InAg₂CuY₄ in R3̄m, no. 166 by vdW-DF-C09 -> N(E) within ~0.2 eV of E_F 0.783 states/eV per atom
CuSrSe₂ in Cmcm, no. 63, -1.2% biaxial strain in the (001) plane by hybrid DFT (HSE06) -> N(E) within ~0.2 eV of E_F 0.089 states/eV per atom
Ge5SiC4 in Imm2, at 9 GPa by GFN1-xTB (tight binding) -> N(E) within ~0.2 eV of E_F 0.131 states/eV per atom
tetragonal Pt₂Si, -1% uniaxial strain along [110] by DFT-LDA -> N(E) within ~0.2 eV of E_F 0.244 states/eV per atom, average v_F 10.83 10⁵ m/s
Cr₃NbC₄ in Pm3̄m, no. 221, -3% biaxial strain in the (001) plane, other dimensions held by DFT (PBEsol) -> N(E) within ~0.2 eV of E_F 0.878 states/eV per atom, DOS spin polarization near E_F 34.40 %, maximum atom-resolved spin moment 0.709 μB, MAE per atom (> 0 for easy axis) 0.003 meV atom⁻¹, MAE density (easy axis if positive) 0.046 MJ/m³, m_L (most magnetic element) -0.007 μB
PtZr₃Hf₃Sb₂ in P6̄2m, no. 189 by DFT-LDA -> N(E) within ~0.2 eV of E_F 0.647 states/eV per atom
CoPt₂Fe in Pmmm, no. 47 by DFT (PBEsol) -> N(E) within ~0.2 eV of E_F 1.026 states/eV per atom, average v_F 3.056 10⁵ m/s, DOS spin polarization near E_F -60.10 %, G_VRH 108.3 GPa, VRH-averaged elastic modulus E 282.4 GPa, maximum atom-resolved spin moment 2.918 μB
CoPtNi3Al3 in Amm2, +1.5% biaxial strain in the (010) plane by AM05 -> N(E) within ~0.2 eV of E_F 0.643 states/eV per atom
Hf₃B₂ in P4/mbm, no. 127 by DFT (r2SCAN) -> N(E) within ~0.2 eV of E_F 0.876 states/eV per atom
AlCuNiPt in Pmmm, no. 47 by hybrid DFT (HSE06) -> N(E) within ~0.2 eV of E_F 0.222 states/eV per atom, average v_F 7.159 10⁵ m/s
SnTe2 in R-3m by rev-vdW-DF2 -> N(E) within ~0.2 eV of E_F 0.761 states/eV per atom, average v_F 5.426 10⁵ m/s, single-crystal elastic constant C11 51.35 GPa, single-crystal elastic constant C12 33.60 GPa, single-crystal elastic constant C13 31.66 GPa, single-crystal elastic constant C33 73.16 GPa
TiMoSe4 in Cmm2 by vdW-DF-cx -> N(E) within ~0.2 eV of E_F 0.674 states/eV per atom
Cu3SbSe4 in I-42m by BEEF-vdW -> N(E) within ~0.2 eV of E_F 0.294 states/eV per atom
CdNb₅ in Cmmm, no. 65 by r²SCAN+SOC -> N(E) within ~0.2 eV of E_F 0.900 states/eV per atom
Cu in Fm-3m by optB88-vdW -> N(E) within ~0.2 eV of E_F 0.287 states/eV per atom, average v_F 11.47 10⁵ m/s, G_VRH 57.89 GPa, VRH-averaged elastic modulus E 154.9 GPa, single-crystal elastic constant C11 199.5 GPa, single-crystal elastic constant C12 139.7 GPa [measured: shear modulus 46 GPa (99.90% pure), Young's modulus 130 GPa (soft), C11 168 GPa (single crystal, 300 K), C12 121.4 GPa (cubic, single crystal, 298 K)]
AlAu₂Ti in P4/mmm, no. 123 by hybrid DFT (HSE06) -> N(E) within ~0.2 eV of E_F 0.376 states/eV per atom, DOS spin polarization near E_F 10.32 %, maximum atom-resolved spin moment 0.957 μB